DFT results

formula	case	method	remark	Gibbs energy of activation at 25 °C taken as the largest increase from the reactants or any preceding minimum [kJ mol⁻¹]	log10(k_Eyring/s⁻¹) per bond at 25 °C with 1 mol/L etchant
Mo–N bond breaking by acid (H3O⁺) hydrolysis at an oxidized molybdenum nitride surface in water (cluster model: MoO2(OH)-NHMoO2OH)	3 further explicit waters, etchant at 1 mol/L, hydrolysis	ωB97M-V/SMD//B3LYP-D4	this method missed its lab check; the metal has fewer neighbors than in many solids, so may react far more easily than its film; the metal may hold too few waters; ωB97M-V's barriers on metals are below measured ones; forms with a further bridge, which can be much lower, were left out	34.6	6.7